We ran r2SCAN+rVV10 on GeHgRb₂ in Cmcm, No. 63 and found that its calculated density is 5.12 g/cm3, its E_hull (compound itself excluded from the hull) is 18 meV atom⁻¹ and its cohesive energy is 1.84 eV atom⁻¹.

When AsCsO₆Te in P312, No. 149 is calculated with r²SCAN, the calculated density is 4.76 g/cm3, the E_hull (compound itself excluded from the hull) is -48 meV atom⁻¹ and the cohesive energy is 3.93 eV atom⁻¹.

When CdV2O6 in C2/m is calculated with r²SCAN, the calculated density is 4.21 g/cm3, the E_hull (compound itself excluded from the hull) is -11 meV atom⁻¹ and the cohesive energy is 5.35 eV atom⁻¹. In experiments on it, the density is 4280 kg/m³.

When CdCu₂GeS₃Se in Cm, No. 8 is calculated with r²SCAN, the calculated density is 4.92 g/cm3, the E_hull (compound itself excluded from the hull) is 14 meV atom⁻¹ and the cohesive energy is 3.51 eV atom⁻¹.

We ran r²SCAN on Al₁₃Co₁₅ in R3̄, No. 148 and found that its calculated density is 6.45 g/cm3, its E_hull (compound itself excluded from the hull) is 24 meV atom⁻¹, its cohesive energy is 4.67 eV atom⁻¹ and its N(EF) is 0.46 per eV per atom.

We ran r²SCAN on Hf5Al6C9 in R-3m and found that its calculated density is 8.17 g/cm3, its E_hull (compound itself excluded from the hull) is 1 meV atom⁻¹, its cohesive energy is 6.77 eV atom⁻¹ and its N(EF) is 0.08 per eV per atom.

When AuCa₂Cu₉ in P6̄m2, No. 187 is calculated with r²SCAN, the calculated density is 7.67 g/cm3, the E_hull (compound itself excluded from the hull) is 32 meV atom⁻¹, the cohesive energy is 3.72 eV atom⁻¹ and the N(EF) is 0.39 per eV per atom.

We ran r²SCAN on GeMg₁₃O₁₂ in P4/nmm, No. 129 and found that its calculated density is 3.66 g/cm3, its E_hull (compound itself excluded from the hull) is 60 meV atom⁻¹, its cohesive energy is 5.02 eV atom⁻¹ and its N(EF) is 0.03 per eV per atom.

We ran r²SCAN on Lu10Bi2Pt2Sn7Ge3O42 in P-3m1 and found that its calculated density is 8.92 g/cm3, its E_hull (compound itself excluded from the hull) is 22 meV atom⁻¹ and its cohesive energy is 5.72 eV atom⁻¹.

We ran r2SCAN+rVV10 on CsSnCl3 in I23 and found that its calculated density is 3.49 g/cm3, its E_hull (compound itself excluded from the hull) is 24 meV atom⁻¹ and its cohesive energy is 3.34 eV atom⁻¹. Experiment gives CsSnCl3 (monoclinic, P21/c) a density of 3.46 g/cm³ (single crystal, X-ray density).

When BiCuOSe in P4/nmm, No. 129 is calculated with r2SCAN+rVV10, the calculated density is 8.95 g/cm3, the E_hull (compound itself excluded from the hull) is -11 meV atom⁻¹ and the cohesive energy is 3.82 eV atom⁻¹. Experiment gives it a density of 8.9 g/cm³ (298 K, theoretical density from cell).

When BaP₆Pt₄Si₆ in R3̄, No. 148 is calculated with r2SCAN+rVV10, the calculated density is 7.44 g/cm3, the E_hull (compound itself excluded from the hull) is -83 meV atom⁻¹ and the cohesive energy is 5.27 eV atom⁻¹.

When SiTe₂ in P3̄m1, No. 164 is calculated with vdW-DF-cx, the calculated density is 5.85 g/cm3, the E_hull (compound itself excluded from the hull) is 44 meV atom⁻¹ and the N(EF) is 0.55 per eV per atom. Measurements on SiTe2 (phase not stated) find a density of 4.39 g/cm³.

When BGdO₅Si in P2₁/c, No. 14 is calculated with r²SCAN, the calculated density is 5.31 g/cm3, the E_hull (compound itself excluded from the hull) is -2 meV atom⁻¹ and the cohesive energy is 6.84 eV atom⁻¹.

When ScTe₆Y in Amm2, No. 38 is calculated with r2SCAN+rVV10, the calculated density is 6.44 g/cm3, the cohesive energy is 3.89 eV atom⁻¹ and the N(EF) is 0.21 per eV per atom.

When Bi₂GeO₁₂PdSb₂ in P312, No. 149 is calculated with r2SCAN+rVV10, the calculated density is 7.42 g/cm3, the E_hull (compound itself excluded from the hull) is 15 meV atom⁻¹ and the cohesive energy is 4.41 eV atom⁻¹.

When BaSrMg2Zn2P4 in P-3m1 is calculated with r2SCAN+rVV10, the calculated density is 3.91 g/cm3, the E_hull (compound itself excluded from the hull) is 24 meV atom⁻¹ and the cohesive energy is 3.52 eV atom⁻¹.

When La3Ni2TaO9 in P21/c is calculated with r2SCAN+U, the calculated density is 7.54 g/cm3 and the E_hull (compound itself excluded from the hull) is 0 meV atom⁻¹.

We ran r²SCAN on As₂Sn in C2/m, No. 12 and found that its calculated density is 5.49 g/cm3, its E_hull (compound itself excluded from the hull) is 44 meV atom⁻¹ and its cohesive energy is 3.01 eV atom⁻¹.

We ran r2SCAN+U on AlAsMnO₆ in P312, No. 149 and found that its calculated density is 5.16 g/cm3 and its E_hull (compound itself excluded from the hull) is 61 meV atom⁻¹.

We ran r2SCAN+U on Mn₃O₁₆Pb₉ in P4̄n2, No. 118 and found that its calculated density is 8.35 g/cm3 and its E_hull (compound itself excluded from the hull) is 29 meV atom⁻¹.

We ran r2SCAN+rVV10 on ErIO in P4/nmm, No. 129 and found that its calculated density is 7.51 g/cm3 and its E_hull (compound itself excluded from the hull) is -135 meV atom⁻¹.

We ran r²SCAN on NiV₃Zr₂ in R3̄m, No. 166 and found that its calculated density is 6.83 g/cm3, its E_hull (compound itself excluded from the hull) is 35 meV atom⁻¹, its cohesive energy is 5.13 eV atom⁻¹ and its N(EF) is 0.97 per eV per atom.

We ran r²SCAN on CoV in Pm3̄m, No. 221 and found that its calculated density is 7.57 g/cm3, its E_hull (compound itself excluded from the hull) is -48 meV atom⁻¹, its cohesive energy is 4.85 eV atom⁻¹ and its N(EF) is 0.43 per eV per atom.

We ran r2SCAN+rVV10 on Be5Se4S in P3m1 and found that its calculated density is 3.95 g/cm3, its E_hull (compound itself excluded from the hull) is 11 meV atom⁻¹ and its cohesive energy is 4.32 eV atom⁻¹.

We ran r²SCAN on InMgRh in I4mm, No. 107 and found that its calculated density is 7.74 g/cm3, its E_hull (compound itself excluded from the hull) is 81 meV atom⁻¹, its cohesive energy is 3.62 eV atom⁻¹ and its N(EF) is 0.36 per eV per atom.

When Rh3Ir2Al5 in R-3m is calculated with r²SCAN, the calculated density is 10.34 g/cm3, the E_hull (compound itself excluded from the hull) is 1 meV atom⁻¹, the cohesive energy is 5.97 eV atom⁻¹ and the N(EF) is 0.31 per eV per atom.

When LaO₆Ta₃ in P6₃22, No. 182 is calculated with r²SCAN, the calculated density is 9.52 g/cm3, the E_hull (compound itself excluded from the hull) is 31 meV atom⁻¹ and the cohesive energy is 7.45 eV atom⁻¹.

When Cr₅Ge₃ in I4/mcm, No. 140 is calculated with r²SCAN, the calculated density is 6.74 g/cm3, the E_hull (compound itself excluded from the hull) is -12 meV atom⁻¹, the cohesive energy is 3.65 eV atom⁻¹ and the N(EF) is 0.62 per eV per atom.

When LiPtGa in P-3m1 is calculated with GGA-PBEsol, the calculated density is 10.88 g/cm3, the E_hull (compound itself excluded from the hull) is -15 meV atom⁻¹ and the N(EF) is 0.29 per eV per atom.

We ran r²SCAN on GeIr in Pnma, No. 62 and found that its calculated density is 14.07 g/cm3, its E_hull (compound itself excluded from the hull) is -15 meV atom⁻¹, its cohesive energy is 5.84 eV atom⁻¹ and its N(EF) is 0.52 per eV per atom.

We ran r2SCAN+rVV10 on AsInSn₃ in Imm2, No. 44 and found that its calculated density is 5.63 g/cm3, its E_hull (compound itself excluded from the hull) is 42 meV atom⁻¹, its cohesive energy is 3.29 eV atom⁻¹ and its N(EF) is 0.01 per eV per atom.